Calculated properties

At the r2SCAN ΔSCF on r2SCAN+rVV10 geometries level, an O atom (in O3; bonded to O, and to Cl of the surface) of reacted O3 (turned into ClO3 (with Cl from the slab, on Si)) on α-cristobalite SiO$_{2}$(101) surface with 4.9 Cl atoms per nm² (coverage 0.61 per nm²) (remark: not checked against measurements; other products may be lower) shows an O 1s BE shift due to initial-state effects (reference: O attached to one O in an isolated O$_{3}$ molecule) of 1.68 eV.